formula & space group & system & functional & remark & energy of N2's fragments side by side by a learned potential, which relaxed the structures [eV] \\
\hline
Nb2TcRhAs2 (210) & P2_1/m & - & PET-MAD, on structures that it relaxed and DFT didn't & on (210), nearest to Nb & -1.70 \\
ThRu2As2 (001) & I4/mmm & - & PET-MAD, on structures that it relaxed and DFT didn't & on (001), nearest to As & -1.54 \\
Zr2OsPdAs2 & P21/m & (001) surface & PET-MAD, on structures that it relaxed and DFT didn't & on (001), nearest to As and Zr & -0.74 \\
Re2RuOs2 (100) & Ama2 & - & PET-MAD, on structures that it relaxed and DFT didn't & on (100), nearest to Os and Re & -2.55 \\
NbRuAs (210) & Pnma & - & PET-MAD, on structures that it relaxed and DFT didn't & on (210), nearest to Nb & -0.37 \\